First-principles data

GaSbSeS glass (atomic ratio Ga:Sb:Se:S = 29:18:29:24) by r2SCAN+rVV10 (remark: a learned potential made the glass) -> density ρ 4.606 g/cm³, modulus of elasticity in tension 36.8 GPa, CN_avg 3.10, average bond length 2.476 Å, formation energy E_f -0.467 eV per atom
Zr–Sr–La–O glass (20 at.% Zr, 12.7 at.% Sr, 5.8 at.% La and 61.5 at.% O) by r2SCAN+rVV10 (remark: a learned potential made the glass) -> density ρ 5.190 g/cm³, modulus of elasticity in tension 91.0 GPa, average coordination number of the cations 6.30, average bond length 2.329 Å, formation energy E_f -3.55 eV per atom
Si–Al–Ti–O glass (21.4 at.% Si, 10.9 at.% Al, 2.8 at.% Ti and 64.9 at.% O) by r2SCAN+rVV10 (remark: a learned potential made the glass) -> density ρ 2.546 g/cm³, modulus of elasticity in tension 76.2 GPa, average coordination number of the cations 4.08, average bond length 1.687 Å, formation energy E_f -3.02 eV per atom
amorphous Ta60Ba20La10Si10 oxide by r2SCAN+rVV10 (remark: a learned potential made the glass) -> density ρ 6.821 g/cm³, modulus of elasticity in tension 74.9 GPa, average coordination number of the cations 6.30, average bond length 2.250 Å, formation energy E_f -3.20 eV per atom
Hf–Zr–Al–O–N glass (19.7 at.% Hf, 11.3 at.% Zr, 4.2 at.% Al, 57.6 at.% O and 7.1 at.% N) by r2SCAN+rVV10 (remark: a learned potential made the glass) -> density ρ 7.608 g/cm³, modulus of elasticity in tension 144 GPa, average coordination number of the cations 6.02, average bond length 2.092 Å, formation energy E_f -3.40 eV per atom
GeSe glass (atomic ratio Ge:Se = 34:66) by r2SCAN+rVV10 (remark: a learned potential made the glass) -> density ρ 4.195 g/cm³, modulus of elasticity in tension 16.2 GPa, CN_avg 2.67, average bond length 2.380 Å, formation energy E_f -0.193 eV per atom
Hf–Ti–O glass (17 at.% Hf, 16.3 at.% Ti and 66.7 at.% O) by r2SCAN+rVV10 (remark: a learned potential made the glass) -> density ρ 6.911 g/cm³, modulus of elasticity in tension 122 GPa, average coordination number of the cations 6.08, average bond length 2.031 Å, formation energy E_f -3.51 eV per atom
amorphous Si45Ge16Te20Se19 by r2SCAN+rVV10 (remark: a learned potential made the glass) -> density ρ 3.968 g/cm³, modulus of elasticity in tension 44.1 GPa, CN_avg 3.22, average bond length 2.430 Å, formation energy E_f -0.00262 eV per atom
Zn–Mg–In–Hf–O glass (14.8 at.% Zn, 13.5 at.% Mg, 13 at.% In, 3.6 at.% Hf and 55.1 at.% O) by r2SCAN+rVV10 (remark: a learned potential made the glass) -> density ρ 5.763 g/cm³, modulus of elasticity in tension 108 GPa, average coordination number of the cations 4.87, average bond length 2.061 Å, formation energy E_f -2.19 eV per atom
amorphous Nb54Ti46 oxide by r2SCAN+rVV10 (remark: a learned potential made the glass) -> density ρ 4.220 g/cm³, modulus of elasticity in tension 92.8 GPa, average coordination number of the cations 5.64, average bond length 1.952 Å, formation energy E_f -3.03 eV per atom
Si–Ti–Al–Te–O glass (8.4 at.% Si, 4.4 at.% Ti, 1.7 at.% Al, 19.2 at.% Te and 66.4 at.% O) by r2SCAN+rVV10 (remark: a learned potential made the glass) -> density ρ 4.465 g/cm³, modulus of elasticity in tension 54.0 GPa, average coordination number of the cations 4.18, average bond length 1.858 Å, formation energy E_f -1.93 eV per atom
Si–Mg–O glass (25.9 at.% Si, 11.1 at.% Mg and 63 at.% O) by r2SCAN+rVV10 (remark: a learned potential made the glass) -> density ρ 2.571 g/cm³, modulus of elasticity in tension 82.0 GPa, average coordination number of the cations 4.22, average bond length 1.760 Å, formation energy E_f -2.95 eV per atom
Si–Y–Ge–O glass (19.8 at.% Si, 8 at.% Y, 6.9 at.% Ge and 65.3 at.% O) by r2SCAN+rVV10 (remark: a learned potential made the glass) -> density ρ 3.295 g/cm³, modulus of elasticity in tension 68.1 GPa, average coordination number of the cations 4.51, average bond length 1.863 Å, formation energy E_f -2.89 eV per atom
GeSeS glass (atomic ratio Ge:Se:S = 5:16:79) by r2SCAN+rVV10 (remark: a learned potential made the glass) -> density ρ 2.461 g/cm³, modulus of elasticity in tension 9.49 GPa, CN_avg 2.10, average bond length 2.141 Å, formation energy E_f 0.0393 eV per atom
AsSbSe glass (atomic ratio As:Sb:Se = 8:11:81) by r2SCAN+rVV10 (remark: a learned potential made the glass) -> density ρ 4.562 g/cm³, modulus of elasticity in tension 14.5 GPa, average bond length 2.464 Å, formation energy E_f 0.00376 eV per atom
Ga–Mg–Al–Zn–O glass (13.3 at.% Ga, 13.3 at.% Mg, 8.9 at.% Al, 8.9 at.% Zn and 55.6 at.% O) by r2SCAN+rVV10 (remark: a learned potential made the glass) -> density ρ 4.077 g/cm³, modulus of elasticity in tension 103 GPa, average coordination number of the cations 4.33, average bond length 1.917 Å, formation energy E_f -2.42 eV per atom
GeTeSe glass (atomic ratio Ge:Te:Se = 38:32:30) by r2SCAN+rVV10 (remark: a learned potential made the glass) -> density ρ 4.935 g/cm³, modulus of elasticity in tension 22.3 GPa, CN_avg 2.78, average bond length 2.539 Å, formation energy E_f -0.0591 eV per atom
B–Al–Zr–O glass (25.1 at.% B, 7 at.% Al, 6.6 at.% Zr and 61.3 at.% O) by r2SCAN+rVV10 (remark: a learned potential made the glass) -> density ρ 2.857 g/cm³, modulus of elasticity in tension 64.2 GPa, average coordination number of the cations 3.89, average bond length 1.672 Å, formation energy E_f -2.84 eV per atom
Al–Sr–Si–O glass (22.8 at.% Al, 12.8 at.% Sr, 5.8 at.% Si and 58.6 at.% O) by a learned potential -> density ρ 3.326 g/cm³, number density (ρ_N) 70.53 atoms/nm³, average coordination number of the cations 4.983
In–Sn–Hf–Zn–O glass (15.7 at.% In, 9 at.% Sn, 8.2 at.% Hf, 4.5 at.% Zn and 62.5 at.% O) by r2SCAN+rVV10 (remark: a learned potential made the glass) -> density ρ 7.356 g/cm³, modulus of elasticity in tension 125 GPa, average coordination number of the cations 5.78, average bond length 2.112 Å, formation energy E_f -2.24 eV per atom
MoNi glass by r2SCAN meta-GGA (remark: a learned potential made the glass) -> density ρ 9.732 g/cm³, CN_avg 12.4, average bond length 2.663 Å, formation energy E_f 0.161 eV per atom
Ge2As5Te3 glass by r2SCAN+rVV10 (remark: a learned potential made the glass) -> density ρ 5.184 g/cm³, modulus of elasticity in tension 28.9 GPa, CN_avg 2.92, average bond length 2.557 Å, formation energy E_f 0.0915 eV per atom
GaAsSe glass (atomic ratio Ga:As:Se = 20:44:36) by r2SCAN+rVV10 (remark: a learned potential made the glass) -> density ρ 4.709 g/cm³, modulus of elasticity in tension 28.7 GPa, CN_avg 3.04, average bond length 2.456 Å, formation energy E_f -0.220 eV per atom
AsSbTeSe glass (atomic ratio As:Sb:Te:Se = 15:10:42:33) by r2SCAN+rVV10 (remark: a learned potential made the glass) -> density ρ 5.266 g/cm³, modulus of elasticity in tension 19.1 GPa, CN_avg 2.35, average bond length 2.649 Å, formation energy E_f 0.0138 eV per atom
In–Si–O glass (28.1 at.% In, 9.9 at.% Si and 62 at.% O) by r2SCAN+rVV10 (remark: a learned potential made the glass) -> density ρ 5.830 g/cm³, modulus of elasticity in tension 98.6 GPa, average coordination number of the cations 5.29, average bond length 2.054 Å, formation energy E_f -2.13 eV per atom
Sn–Si–In–O glass (21 at.% Sn, 9.8 at.% Si, 3 at.% In and 66.2 at.% O) by r2SCAN+rVV10 (remark: a learned potential made the glass) -> density ρ 5.337 g/cm³, modulus of elasticity in tension 98.4 GPa, average coordination number of the cations 5.31, average bond length 1.975 Å, formation energy E_f -2.05 eV per atom
CoFeP glass (atomic ratio Co:Fe:P = 68:16:16) by r2SCAN meta-GGA (remark: a learned potential made the glass) -> density ρ 8.066 g/cm³, CN_avg 12.3, average bond length 2.507 Å, formation energy E_f -0.0759 eV per atom
La–Te–O glass (19.4 at.% La, 17.2 at.% Te and 63.4 at.% O) by r2SCAN+rVV10 (remark: a learned potential made the glass) -> density ρ 5.802 g/cm³, modulus of elasticity in tension 50.9 GPa, average coordination number of the cations 5.64, average bond length 2.343 Å, formation energy E_f -2.49 eV per atom
Nb–Al–Ti–O glass (15.5 at.% Nb, 13.2 at.% Al, 4.3 at.% Ti and 67.1 at.% O) by r2SCAN+rVV10 (remark: a learned potential made the glass) -> density ρ 4.054 g/cm³, modulus of elasticity in tension 102 GPa, average coordination number of the cations 5.20, average bond length 1.903 Å, formation energy E_f -3.03 eV per atom
Al–Lu–Zr–O–N glass (34.1 at.% Al, 7.2 at.% Lu, 3.6 at.% Zr, 27.6 at.% O and 27.6 at.% N) by r2SCAN+rVV10 (remark: a learned potential made the glass) -> density ρ 4.669 g/cm³, modulus of elasticity in tension 175 GPa, average coordination number of the cations 4.58, average bond length 1.976 Å, formation energy E_f -2.33 eV per atom
AsSeS glass (atomic ratio As:Se:S = 18:68.9:13.1) by a learned potential -> density ρ 3.869 g/cm³, number density (ρ_N) 32.32 atoms/nm³, ⟨CN⟩ 2.18
Hf–Ti–Ta–O glass (27.3 at.% Hf, 3 at.% Ti, 2.6 at.% Ta and 67.1 at.% O) by r2SCAN+rVV10 (remark: a learned potential made the glass) -> density ρ 8.926 g/cm³, modulus of elasticity in tension 139 GPa, average coordination number of the cations 6.31, average bond length 2.083 Å, formation energy E_f -3.63 eV per atom